## SrScPt2Zn (I-4m2)
r2SCAN meta-GGA results
volume: 21.2 Å³/atom